- cubic Cu (#225), Ar trapped at a vacancy, vacancies in equilibrium, under 1 bar of Ar, if no compound forms: r2SCAN+rVV10 on rescaled r2SCAN geometries (remark: not checked against measurements) base-10 logarithm of the solid solubility of argon at 100 °C in atoms per matrix atom -88.1, base-10 logarithm of the solid solubility of argon at 400 °C in atoms per matrix atom -51.7, base-10 logarithm of the solid solubility of argon at 800 °C in atoms per matrix atom -34.7
- cubic TiN (#225), Ar interstitial defect, Ar takes a site of N and pushes that atom out, under 1 bar of Ar, if no compound forms: r2SCAN (remark: not checked against measurements; the small cell strains the interstitial, raising its energy) base-10 logarithm of the solid solubility of argon at 100 °C in atoms per matrix atom -206.0, base-10 logarithm of the solid solubility of argon at 400 °C in atoms per matrix atom -116.9, base-10 logarithm of the solid solubility of argon at 800 °C in atoms per matrix atom -75.5